{"formula": "BaZn2Sb2", "sg": "P4/nmm", "case": "(100) surface, 5.0 Å film", "xc": "r²SCAN", "⟨dNN⟩ [Å]": 2.845, "film thickness t from the outermost nuclear positions [Å]": 3.217, "closest atom–atom distance [Å]": 2.682}
{"formula": "BaGeNi2", "sg": "P6_3/mmc", "case": "(10-10) face, 7.1 Å thin film", "xc": "HSE06", "work function [eV]": 2.70}
{"formula": "GeI3Tl", "sg": "Pnma", "case": "V_Tl^{0} center, pure-element reservoirs, 40-atom supercell", "xc": "LDA", "remark": "doubtful: it includes the strain energy of another functional's geometry", "formation energy E_f [eV]": 1.69}
{"formula": "Sc4Y", "sg": "I4/m", "case": "(110) face, 5.2 Å thin film", "xc": "PBEsol", "DOS within ~0.2 eV of EF [states/eV per atom]": 2.551}
{"formula": "CaIrTa", "sg": "P4/nmm", "case": "(101) face, 7.5 Å thin film", "xc": "PBEsol", "calculated bandgap energy [eV]": 0.00}
{"formula": "AlBInP3", "sg": "Pmn2_1", "xc": "r2SCAN+SOC", "calculated bandgap energy [eV]": 0.75}
{"formula": "In2Ga2AlSb5", "sg": "I-4m2", "case": "(100) surface, 6.7 Å film", "xc": "PBEsol", "remark": "doubtful", "work function [eV]": 4.61}
{"formula": "CdHgSe2", "sg": "I-42d", "case": "Br substituting for Se, 1 in 16", "xc": "LDA", "substitutional energy [eV]": -0.24}
{"formula": "Al6CoCu2Ru", "sg": "P3m1", "case": "(11-20) face, 8.2 Å thin film", "xc": "r²SCAN", "DOS within ~0.2 eV of EF [states/eV per atom]": 0.456}
{"formula": "C4MoSi2Ta", "sg": "P3m1", "xc": "PBEsol", "compression modulus [GPa]": 222}
{"formula": "Cu3FS3Te", "sg": "R3m", "case": "V_S^{0} center, pure-element reservoirs, 32-atom supercell", "xc": "HSE06", "remark": "doubtful: it includes the strain energy of another functional's geometry", "formation energy E_f [eV]": 1.45}
{"formula": "N8Si3Sn3", "sg": "Pm", "xc": "HSE06", "mean separation ⟨d⟩ between silicon and its 4 closest neighbors [Å]": 1.771, "mean separation ⟨d⟩ between tin and its 4 closest neighbors [Å]": 2.002}
{"formula": "Ca2LiPt", "sg": "Cm", "xc": "PET-OMat-S (machine-learned potential)", "mean atomic volume [A^3/atom]": 27.7}
{"formula": "S7Se3Sn3Ta2", "sg": "Cm", "xc": "MACE-MPA-0 (machine-learned potential)", "remark": "doubtful: it includes the strain energy of another functional's geometry", "formation energy [eV per atom]": -0.58}
{"formula": "rhombohedral Bi2Se3", "sg": "R-3m", "case": "Sb substituting for Se (3-fold site), 1 in 21", "xc": "r2SCAN+D3(BJ)", "substitutional energy [eV]": 1.53}
{"formula": "O4SrTe", "sg": "P2/c", "xc": "HSE06", "calculated bandgap energy [eV]": 3.90}
{"formula": "AlCuV", "sg": "I4mm", "xc": "r²SCAN", "lattice parameter a [Å]": 2.712, "cell length c [Å]": 10.66}
{"formula": "Rb2Se5Si2", "sg": "C2/c", "xc": "r²SCAN", "remark": "doubtful: it includes the strain energy of another functional's geometry", "formation energy [eV per atom]": -0.98}
{"formula": "IrV11", "sg": "Immm", "xc": "r²SCAN", "formation energy [eV per atom]": -0.21}
{"formula": "Al11CaRh", "sg": "P-1", "case": "Ca_Al^{0} center (next to 10 Al), calculated in a cell of 26 atoms", "xc": "optB88-vdW", "DOS within ~0.4 eV of EF [states/eV per atom]": 0.391}
{"formula": "AuZn2Ga", "sg": "P4/mmm", "case": "(110) surface, 4.9 Å film", "xc": "HSE06", "remark": "doubtful: it includes the strain energy of another functional's geometry", "surface energy per unit area [J/m²]": 0.44}
{"formula": "Y2PdGa", "sg": "P21/m", "case": "neutral Pd vacancy, 32-atom cell", "xc": "r²SCAN", "DOS within ~0.4 eV of EF [states/eV per atom]": 0.650}
{"formula": "Ni2Pd2Zn3", "sg": "R-3m", "case": "(10-11) face, 7.0 Å thin film", "xc": "HSEsol", "work function [eV]": 4.19}
{"formula": "NaGaO2", "sg": "I-42d", "case": "(110) surface, 5.5 Å film", "xc": "LDA", "conduction band minimum below the vacuum level [eV]": 3.35}
{"formula": "AgBr3Rb2", "sg": "Pnma", "case": "Pt_Ag center, substituted fraction x = 1/8", "xc": "RS-DDH", "remark": "doubtful", "calculated max. energy gap near EF [eV]": 3.715}
{"formula": "GaSSe", "sg": "P1", "xc": "DSH", "calculated max. energy gap near EF [eV]": 2.135, "calculated gap between the highest occupied and lowest unoccupied levels [eV]": 2.135}
{"formula": "Al3Ga4N3P4", "sg": "Cm", "case": "S_N center (next to 4 Al), substituted fraction x = 1/9", "xc": "PBEsol+D3(BJ)", "remark": "doubtful", "total spin moment per cell [μB]": 0.250, "largest atomic spin magnetic moment [μB]": 0.015}
{"formula": "Cd3Se2Te4Zn3", "sg": "Pm", "case": "Cl_Se center (next to 4 Cd), substituted fraction x = 1/4", "xc": "LDA", "calculated max. energy gap near EF [eV]": 0.374, "calculated gap between the highest occupied and lowest unoccupied levels [eV]": 0.000}
{"formula": "Ga6N3PAs2", "sg": "P31m", "xc": "HSE06", "calculated bandgap energy [eV]": 0.00}
{"formula": "PtPu2", "sg": "Pnma", "case": "(001) face, 9.2 Å thin film", "xc": "HSE06", "DOS within ~0.2 eV of EF [states/eV per atom]": 0.554, "DOS spin polarization near EF [%]": 45.91, "largest atomic spin magnetic moment [μB]": 5.075}
{"formula": "BiFS", "sg": "Pnma", "case": "Sb_Bi center, substituted fraction x = 1/8", "xc": "HISS", "calculated max. energy gap near EF [eV]": 2.835, "calculated gap between the highest occupied and lowest unoccupied levels [eV]": 2.835}
{"formula": "AgSc6Te2", "sg": "P-62m", "case": "(10-10) face, 20.2 Å thin film", "xc": "rMS-RPBEl", "work function [eV]": 3.34}